Simulation summary

Compound; Symmetry; System; Theory; Remark; Result
polar orthorhombic (Pca21) ZrO2 with Be on 3.12% of the cation sites and compensating vacancies on 1.56% of the O sites; -; (111) film at 0% biaxial strain, one quasi-random Zr31BeO63 cell, uniform polarization reversal with the polar and spacer layers swapping roles; HSE06 on r2SCAN+rVV10 geometries; not checked against measurements; barrier height for polarization switching 24.6 meV per formula unit
amorphous In-Ga-Zn-O (In:Ga:Zn = 3:2:1); -; Zn atom (bonded to 5 O at 1.96 to 2.27 Å), defect-free, melt-quenched sample 3; HSE06 on r2SCAN geometries; "such values missed their lab check; a learned potential made the glass"; ⁶⁷Zn NQCC (C_Q) -19.9 MHz
MgZnSe₂; P4̄m2; Pt interstitial (Ptᵢ), atomically ordered alloy; DD-RSH-CAM; "a lower state may be missing; this method missed its lab check"; "highest stable charge q 2 e; lowest stable defect charge state 0.00 e"
aqueous equilibrium [Ce(H2O)9]⁴⁺ + NO3⁻ ⇌ [Ce(NO3)(H2O)8]³⁺ + H2O; -; ligand, in any protonation state: nitrate; ωB97M-V/SMD//B3LYP-D4 with 12 explicit outer waters; "this method missed its lab check; the method's mean absolute error on like measurements is 2.5 log units"; "log stability constant (log₁₀ K) at 25 °C -0.6; ΔG° of reaction at 25 °C 3.4 kJ mol⁻¹"
the reaction Al(C2H5)I* → Al(C2H5)* + I* on Al/Cu-terminated η2-CuAl(001) (axes b < c < a); -; -; optB88-vdW//rev-vdW-DF2; this method puts whole depositions too far uphill; reaction energy with each species adsorbed separately -0.09 eV
gallium zinc oxide (amorphous, 2 Ga per 1 Zn); -; "Zn atom (bonded to 4 O; 3.25 Å from the defect) at an O vacancy holding one H (charge +1; as H on metal; the missing O was bonded to 2 Ga and 2 Zn; nearest metals Ga at 2.2 Å, Zn at 2.4 Å, Ga at 2.4 Å, Zn at 2.6 Å and Ga at 3.5 Å)"; HSE06 on r2SCAN geometries; "such values missed their lab check; a learned potential made the glass"; ⁶⁷Zn NQCC (C_Q) -25.4 MHz
wurtzite AlN; -; H–Sc complex (Hᵢ–Sc_Al), charge state +1; r2SCAN; such values missed their lab check, which had only other elements; "initial-state contribution to the Al 2p XPS binding-energy shift from the pristine crystal, averaged over 3 atoms 2.1 Å from the defect centre 0.88 eV; initial-state contribution to the Al 2p XPS binding-energy shift from the pristine crystal, averaged over 3 atoms 3.9 Å from the defect centre 0.49 eV"
baddeleyite (ZrO₂); -; substitutional Co impurity at the Zr site (CoZr), charge -1, spin 2, about C1 symmetry, nucleus: Co with 5 O at 1.89 to 2.30 Å, part of the defect and with the most spin; DD-PBE0 on HSE06 geometries; not checked against measurements; e²Qq/h (⁵⁹Co) 181 MHz
amorphous Ga-Zn oxide (Ga:Zn = 1:2); -; "O atom (bonded to 1 Ga and 3 Zn; 3.12 Å from the defect) at an O vacancy with one H 4.0 Å away (charge -1; as H on metal; the missing O was bonded to 1 Ga and 2 Zn; the metals nearest to the vacant site are Zn at 1.4 Å, Zn at 1.7 Å, Ga at 2.1 Å, Ga at 3.1 Å and Zn at 3.2 Å)"; HSE06 on r2SCAN geometries; "such values missed their lab check; a learned potential made the glass; metals trap two of the electrons, and in HSE06 such forms are almost never as stable as charge +1"; ¹⁷O quadrupolar coupling constant C_Q -2.81 MHz
indium gallium oxide (amorphous, 2 In per 1 Ga); -; "In atom (bonded to 6 O; 2.76 Å from the defect) at interstitial H (charge -1; as a hydroxyl; nearest metals In at 2.1 Å, In at 2.4 Å, In at 2.4 Å, In at 2.7 Å and In at 2.8 Å)"; r2SCAN; "not checked against measurements; a learned potential made the glass; the structure isn't a minimum in HSE06; it may ionize in a larger cell; metals trap two of the electrons, and in HSE06 such forms are almost never as stable as charge +1; without the cell's charged background, about 0.2 eV higher per unit of positive charge; with the core hole its sign may differ"; "initial-state indium 1s core-electron binding energy minus its mean value in the film without defects -0.08 eV; In 1s binding energy shift in the initial-state approximation, relative to the same atom without the defect 0.04 eV"
Si–O bond cleavage in Si(OH)₃-OPO(OH)₂ (a cluster model of phosphosilicate glass) by H₃PO₄ in aqueous solution; -; microsolvated by 3 extra waters, 1 mol/L etchant, associative route; ωB97M-V/SMD//B3LYP-D4; this method missed its lab check; relative free energy of the product complex (PC) at 25 °C, with the sum of the isolated reactants set to zero -11.8 kJ mol⁻¹
SiO₂(101) (α-cristobalite, 4.9 single silanols/nm²); -; "band of the O-H stretch of weakly hydrogen-bonded OH bonded to Si (the higher in wavenumber of 2 such; 3 modes per cell) at the reacting site before the step O-H* + Hf(OMe)4 → O-Hf(OMe)3* + MeOH, computational cell 1.6 nm² in area"; PBEsol; -; mean length of the bonds involved in the stretch 0.979 Å
CH₄ adsorbed on GaN(101̄0) carrying a single NH₂ on every top-layer Ga and a single H on every top-layer N; -; undissociated, 1.01 molecules/nm²; r2SCAN+rVV10; not checked against measurements; binding energy to the surface (negative if bound) -0.17 eV
rutile GeO2; P42/mnm; Al on Ge's site next to Al on Ge's site, in its lowest form at each charge; HSEsol; not checked against measurements; relaxation volume ΔV_rel of the 0 charge state 0.8 Å³
ZrSiO₄; I4₁/amd; Zr-site vacancy (VZr), net spin moment: 2 μB for charge +2, 1 μB for charge +1; DD-r2SCAN; -; "configuration-coordinate difference ΔQ between the q = +2 and q = +1 equilibrium geometries 2.48 amu^½ Å; maximum atomic displacement between charge states +2 and +1 0.19 Å"
pristine MgO(100) surface; -; reaction WF6 → WF5* + F* (dissociative adsorption), slab model with a 1.41 nm² lateral cell; RPBE//r2SCAN+rVV10; r2SCAN+rVV10 missed its lab check on barriers; "activation energy from the adsorbed state 0.82 eV; E_TS relative to separated reactants 0.19 eV; reverse barrier 1.97 eV"
Ti₂AlN; P6₃/mmc; Nb diffusing interstitially; PBEsol on r2SCAN geometries; not checked against measurements; "migration barrier within the (001) plane 0.51 eV; solution energy at the highest saddle point, relative to bulk Nb 3.95 eV"
an O vacancy near the interface of orthorhombic HfO2(100) on amorphous SiO2; -; 0.3 Å into the orthorhombic HfO2 from interface 1, at a site bonded to 2 Hf + 1 Si; HISS; "one site in one model; includes a wider rearrangement of the stack; the same calculation in HSE06 missed its lab check"; "disproportionation energy U_eff for 2 D^q → D^(q+1) + D^(q−1), q = +1 -1.76 eV; disproportionation energy U_eff for 2 D^q → D^(q+1) + D^(q−1), q = 0 2.16 eV"
antipolar Pbca phase of ZrO₂ with Sr and Mo substituted on 3.12% and 3.12% of the cation sites, respectively; -; no applied stress, one SQS realization with cell contents Zr₃₀SrMoO₆₄; LDA; not checked against measurements; ΔE relative to the polar Pca2_1 phase -15.9 meV per formula unit
reaction NbBr₅(g) + SiHCl₃(g) → Nb(SiCl₃)Br₄(g) + HBr(g); -; -; ωB97M-V//ωB97X-D3(BJ); -; "Eckart transmission coefficient for the highest-energy transition state at 100 °C 1; Eckart transmission coefficient for the highest-energy transition state at 200 °C 1; Eckart transmission coefficient for the highest-energy transition state at 300 °C 1; Eckart transmission coefficient for the highest-energy transition state at 400 °C 1"
hexagonal La2O3; P-3m1; Ge on La's site, net spin 0 μB at charge +1 and 1 μB at charge 0; DD-r2SCAN; "one charge is never the lowest (negative U); from an extrapolated curve; such barriers missed their lab check, and real ones can be far lower"; "classical electron-capture energy barrier from the crossing of the configuration-coordinate curves, initial charge +1 0.01 eV; electron capture barrier from Marcus theory (initial charge state +1) 0.02 eV"
Al₃Sc; Pm3̄m; L12 phase, under P = 8 GPa, tensile loading along [111], remaining stress components relaxed, stress and strain referred to the hydrostatically compressed state; r2SCAN; -; "ε_trans (⊥ load, ⊥ [11̄0]) at ε_axial = +1% -0.2 %; ε_trans (⊥ load, ⊥ [11̄0]) at ε_axial = +2.5% -0.4 %; ε_trans (⊥ load, ⊥ [11̄0]) at ε_axial = +5% -0.7 %; ε_trans (⊥ load, ⊥ [11̄0]) at ε_axial = +7.5% -1.0 %; ε_trans (⊥ load, ⊥ [11̄0]) at ε_axial = +10% -1.2 %; ε_trans (⊥ load, ⊥ [11̄0]) at ε_axial = +12.5% -1.4 %"
first transition state in the aqueous oxidation of the Si-H bond of Si(OSiH3)(SiH3)2-H (a cluster model of silicon's native oxide) by H2O2 with F⁻; -; "3 further explicit waters, etchant at 1 mol/L, its parts already together, multistep oxidation; at this point: Si-O forms and 2 H transfers"; B3LYP-D4/C-PCM; -; "d(Si–H) for the bond to the leaving group 1.484 Å; modulus of the imaginary frequency ω_i 542 cm⁻¹; incipient Si–O bond length 2.156 Å; attack angle relative to the bond to the leaving group 76 degrees"
InAl₇N₈; Cm; substitutional Pt impurity at the Al site (PtAl), ordered-alloy cell, site 2a, N coordination number 4, mean interatomic distance to these N atoms 1.91 Å; DD-RSH-CAM; "spin-orbit coupling matters here, and is left out; less sure for a partly filled d or f shell; a charge may not be stable"; "charge-state transition level (2+/3+) referenced to the VBM 0.07 eV; charge-state transition level (2+/3+) under the CBM 5.15 eV"
P21/c Hf₀.₅Zr₀.₅O₂ with 6.25% of the cations replaced by Mg, charge-balanced by O vacancies at 3.12% site concentration; -; epitaxially strained to the (111) plane of the polar phase at -2% biaxial strain, in its own lowest-energy orientation, single Hf₁₅Zr₁₅Mg₂O₆₂ SQS; r2SCAN+rVV10; "not checked against measurements; the monoclinic phase is strongly distorted"; relative energy with respect to the ferroelectric Pca2_1 film -0.7 meV per formula unit
the reaction CO* → C* + O* on Ru/Si-terminated CsCl-type RuSi(110) precovered with 6.2 CO per nm²; -; 0.97 nm² cell; optB88-vdW//rev-vdW-DF2; "the same calculation in rev-vdW-DF2 missed its lab check on clean surfaces' barriers; the surface itself rearranges"; "transition-state energy relative to the adsorbed reactant 2.25 eV; E_a,rev (from separately adsorbed products) 1.80 eV; saddle-point energy with respect to the gaseous reactant 0.92 eV; transition-state energy relative to that on the clean surface, both referenced to the gas phase -0.14 eV"
YAG (Y₃Al₅O₁₂); Ia3̄d; substitutional Ba impurity at the Y site (BaY); HSE06; "a lower state may be missing; the host's gap may be too narrow; not checked against measurements"; "charge-state transition level (0/+) referenced to the VBM 0.63 eV; donor ionization energy (0/+) 5.65 eV; acceptor ionization energy (−/0) 0.99 eV; charge-state transition level (−/0) under the CBM 5.30 eV"
zinc blende GaAs; -; vacancy–Ga complex (VAs–GaAs), spin state with total moment 1 μB for defect charge -2 and 0 μB for defect charge -3, metastable form of the defect at charge -2; HISS; "one charge is never the lowest (negative U); the same atoms are lower as another defect; such barriers missed their lab check, and real ones can be far lower"; "classical electron-capture energy barrier from the crossing of the configuration-coordinate curves, initial charge -2 0.08 eV; electron capture barrier from Marcus theory (initial charge state -2) 0.13 eV; E_b (Marcus), hole capture, q = -3 0.74 eV"
Ga-doped polar orthorhombic ZrO₂ (Pca2₁) with Ga on 6.25% of cation sites and charge-compensating vacancies on 1.56% of O sites; -; epitaxially strained to the (001) plane of the polar phase at +2% biaxial strain, in its own lowest-energy orientation, single Zr₃₀Ga₂O₆₃ SQS; r2SCAN; not checked against measurements; "shortest pseudocubic lattice parameter 5.007 Å; pseudocubic lattice parameter b_pc, with a_pc ≤ b_pc ≤ c_pc 5.163 Å; max(a_pc, b_pc, c_pc) 5.386 Å"
orthorhombic (Pca2_1) Hf₀.₅Zr₀.₅O₂(001) ferroelectric capacitor with Mo(110) electrodes at zero bias; -; 8 cation planes thick, ordered alloy, bcc Mo strained to fit the film, abrupt single-domain model, polarization counted from cubic fluorite, with Al in place of the metal of the electrode's first plane at its top interface, at the bottom electrode; PBEsol on r2SCAN+rVV10 geometries; "the same calculation in r2SCAN+rVV10 missed its lab check; an electrode reconstructed; includes any change in the interface's bonding"; n-type SBH difference between polarization states (away from minus toward the electrode) -0.02 eV
amorphous Hf2Si2O5N2; -; one He atom, at one cell's bottleneck, in a ring of 2 Hf, 2 Si, 2 N and 2 O atoms, centred 1.84 Å from the nearest atom of the undisturbed glass, closest contact He to O 2.06 Å; r2SCAN+rVV10; "not checked against measurements; a learned potential made the glass"; "activation energy of permeability (peak of the lowest-barrier path across the glass, gas-phase reference) 1.64 eV; change in the permeation barrier due to zero-point motion 0.09 eV"
H-terminated Ge(100)-(2×1) (one H per dimer atom); -; etch step (*Ge)2(*GeH)Ge(OH) + H2O(g) → (*Ge)2Ge(OH)2 + *GeH2 (H2O breaking the Ge-Ge dimer bond), simulation box with 1.28 nm² in-plane area; rev-vdW-DF2//r2SCAN+rVV10; r2SCAN+rVV10 missed its lab check on barriers; "activation energy from the adsorbed state 1.13 eV; TS energy relative to isolated reactants 0.66 eV; reverse barrier 0.82 eV"